Task: estimate the DFT (r2SCAN) result for α-KHoW(110) (outermost layer O, subsurface 2 O).
Answer: E$_{surf}$ 0.73 J/m²

Q: What does DFT (r2SCAN) give for Y$_{5}$Sn$_{3}$(10$\bar{1}$0) (P6$_{3}$/mcm) (outermost layer Sn, subsurface Y)?
A: The E$_{surf}$ is 1.17 J/m².

Q: What does DFT (r2SCAN) give for half-Heusler ThNiSn(100) (outermost layer half a plane of Ni, subsurface ThSn)?
A: The E$_{surf}$ is 1.29 J/m².

Q: What does DFT (r2SCAN) give for Sr$_{2}$Ir(111) (Fm$\bar{3}$m) (outermost layer Sr, subsurface Ir)?
A: The E$_{surf}$ is 0.54 J/m².

Task: estimate the DFT (r2SCAN) result for Bi$_{5}$Ir$_{2}$O$_{12}$(10$\bar{1}$) (C2/m) (outermost layer 2 O, subsurface Bi).
Answer: E$_{surf}$ 0.36 J/m²

Q: What does DFT (r2SCAN) give for Heusler Cu$_{2}$MnSn(100) (outermost layer half a plane of Cu, subsurface MnSn)?
A: The E$_{surf}$ is 0.92 J/m².

Q: What does DFT (r2SCAN) give for V$_{4}$SiSe$_{4}$S$_{4}$(210) (F$\bar{4}$3m) (outermost layer Se (out of VSe), subsurface S (out of SeS$_{2}$), V, SeS (out of SeS$_{2}$), V (out of VSe) and Si)?
A: The E$_{surf}$ is 0.45 J/m².

Q: What does DFT (r2SCAN) give for double perovskite NaLa$_{2}$IrO$_{6}$(11$\bar{3}$) (outermost layer O, subsurface 2 O)?
A: The E$_{surf}$ is 1.05 J/m².

Q: What does DFT (r2SCAN) give for the (101) surface of MgPd4Cu3 (P4/mmm) (ending in half a plane of MgCu over 2 Pd)?
A: The E$_{surf}$ is 1.80 J/m².

Q: What does DFT (r2SCAN) give for fergusonite yttrium orthoniobate(010) (C2/c) (outermost layer 2 O, subsurface Y)?
A: The E$_{surf}$ is 0.81 J/m².

Q: What does DFT (r2SCAN) give for Gd$_{3}$BiO$_{7}$(001) (P$\bar{1}$) (outermost layer half a plane of Bi, subsurface 2 O)?
A: The E$_{surf}$ is 1.24 J/m².

Q: What does DFT (r2SCAN) give for L10 platinum manganese(100) (outermost layer half a plane of Mn, subsurface Pt)?
A: The E$_{surf}$ is 2.23 J/m².

Task: estimate the DFT (r2SCAN) result for Pd$_{2}$ZrGa(100) (Fm$\bar{3}$m) (outermost layer half a plane of Pd, subsurface ZrGa).
Answer: E$_{surf}$ 1.76 J/m²

Task: estimate the r²SCAN+rVV10 result for the (001) surface of In2GeSe (I-42d) (ending in half a plane of In over GeSe).
Answer: E$_{surf}$ 0.75 J/m²

Q: What does DFT (r2SCAN) give for a (110)-oriented Cu4InTb surface (F-43m, No. 216) (terminated by half a plane of Cu over TbCu2In)?
A: The E$_{surf}$ is 1.56 J/m².

Q: What does r²SCAN+rVV10 give for Cs$_{2}$MgCl$_{4}$(100) (Pnma) (outermost layer Cs, subsurface 2 Cl, Cl, Mg and Cs)?
A: The E$_{surf}$ is 0.29 J/m².

Task: estimate the r²SCAN+rVV10 result for rock-salt caesium hydride(110) (Fm$\bar{3}$m) (outermost layer CsH, subsurface CsH).
Answer: E$_{surf}$ 0.29 J/m²

Q: What does DFT (r2SCAN) give for Ba$_{2}$Sc$_{2}$O$_{5}$(010) (Pbam) (outermost layer O, subsurface BaSc)?
A: The E$_{surf}$ is 0.63 J/m².

Q: What does r²SCAN+rVV10 give for SrZn$_{2}$Sb$_{2}$(0001) (P$\bar{3}$m1) (outermost layer Zn, subsurface Sb)?
A: The E$_{surf}$ is 0.46 J/m².

Q: What does DFT (r2SCAN) give for Pd$_{3}$(AsO$_{4}$)$_{2}$(011) (P$\bar{1}$) (outermost layer Pd, subsurface 2 O)?
A: The E$_{surf}$ is 0.60 J/m².

Task: estimate the DFT (r2SCAN) result for Rh$_{2}$CuGa(110) (Fm$\bar{3}$m) (outermost layer Rh$_{2}$CuGa, subsurface Rh$_{2}$CuGa).
Answer: E$_{surf}$ 1.93 J/m²

Task: estimate the DFT (r2SCAN) result for ThIr$_{2}$Si$_{2}$(100) (P4/nmm) (outermost layer ThIr$_{2}$Si$_{2}$, subsurface ThIr$_{2}$Si$_{2}$).
Answer: E$_{surf}$ 1.81 J/m²

Q: What does r²SCAN+rVV10 give for tungsten(IV) sulfide(0001) (P$\bar{6}$m2) (outermost layer S, subsurface W)?
A: The E$_{surf}$ is 0.12 J/m².

Task: estimate the DFT (r2SCAN) result for Fe$_{7}$Pt(211) (Im$\bar{3}$m) (outermost layer half a plane of Fe, subsurface Fe$_{3}$Pt).
Answer: E$_{surf}$ 2.60 J/m²